1. MoFe₃Al₂ (P3̄m1, trigonal): r²SCAN average volume per atom 11.9 Å^3/atom